H interstitial in 3:1:2 (In:Si:Zn) amorphous In-Si-Zn oxide, S5 (145-atom structural model) / r2SCAN + transition-state theory (remark: a learned potential made the glass; the activation energy is too high, to judge by measurements on In-Ga-Zn oxides) / effective activation energy of defect diffusion, charge state +1, 100 to 400 °C 1.15 eV / base-10 logarithm of the diffusivity prefactor D_0 in cm²/s in the +1 charge state, 100–400 °C -1.4